1. GaP (space group F-43m), Lomer edge dislocation, Burgers vector 1/2⟨110⟩, line along ⟨110⟩, glide plane (001), core structure: 5/7 ring, dipole array with cores 19 Å apart: r2SCAN (remark: not checked against measurements; the crystal between the cell's cores is strongly sheared) shortest Ga-P bond (at the P core) 2.26 Å, longest Ga-P bond (at the P core) 2.55 Å, P-P bond length (at the P core) 2.24 Å